Compound & System & Method & Remark & Result \\
\hline
SiHI2 on Me-amd-precovered Ni/Si-terminated NiSi(111) (1.9 Me-amd/nm²) & 1.54 nm² cell, Me-amd: N,N'-dimethylacetamidinate & rev-vdW-DF2 & this method missed its lab check on clean surfaces; the layer rearranges into a higher form than its reference, and a lower one may exist; the search may have missed a lower arrangement of the layer & ΔE_form with HI, SiH4 and H2 gases as the energy reference -2.70 eV \\
O interstitial defect in a low-density amorphous InGaZnO4 network (5.24 g cm⁻³) & at a site where it rests at charge 0 as a peroxide ion, with O bonded to Zn at 1.96 Å, Zn at 2.10 Å, In at 2.23 Å, and O bonded to Zn at 2.01 Å, In at 2.32 Å, Fermi level at the conduction band minimum, against ½O2 & HISS & a learned potential made the glass; not checked against measurements, and a related check on crystals missed; one site in one model; a lower form exists & E_f (q = -2) -1.92 eV \\
chlorine interstitial close to the amorphous HfO2/amorphous InGaZn4O7 interface & 3.2 Å into the amorphous InGaZn4O7 from interface 2, bonded to 3 Hf + 1 In + 1 Zn at charge +3, bonded to 2 Zn at charge -1, Fermi level at the VBM of amorphous InGaZn4O7, against Cl2 molecules & DFT (r2SCAN) & one site in one model; includes a wider rearrangement of the stack; not converged with the cell's size; its depth differs with its charge; not checked against measurements & E_f (q = +2) 0.92 eV \\
In_Si near the a-SiO2/a-InGaZnO4 interface & 2.1 Å into the amorphous SiO2 from interface 1, at a site bonded to 4 O, Fermi level at the VBM of amorphous InGaZnO4, against tetragonal In and Si & hybrid DFT (HSE06) & one site in one model; includes a wider rearrangement of the stack; not converged with the cell's size; its depth differs with its charge; a hybrid's energy for a metal is a doubtful reference; not checked against measurements & E_f (q = +1) 6.03 eV \\